crystal	space group	functional	remark	formation energy [eV/atom]
AuS₂Sc	#156	AM05	-	-1.0
SnZr3SSe7	P3m1	TM	doubtful: it includes the strain energy of another functional's geometry	-1.2
Ca₃MgSe₄	#44	MACE-MPA-0 (machine-learned potential)	-	-1.7
BaCu₂Ge₂La	#99	PET-OMAD-S (machine-learned potential)	-	-0.5
SnCdSe2	Pmmn	optPBE-vdW	-	-0.4
BrCl₂I₃Rb₆	#5	GGA-PBEsol	-	-1.8
AgAuBr₄	#15	SevenNet-0+D3(BJ) (machine-learned potential)	-	-0.4
HgSTeZn	#25	r2SCAN+SOC	-	-0.5
Ge₂Pd₃Pt₃Si	#38	LAK	doubtful: it includes the strain energy of another functional's geometry	-0.5
C₂Hf₄SZn	#187	HSE	doubtful: it includes the strain energy of another functional's geometry	-1.0
Sn2STe3	Cm	r²SCAN	doubtful: it includes the strain energy of another functional's geometry	-0.2
AsF₆Li	#225	r²SCAN	-	-2.6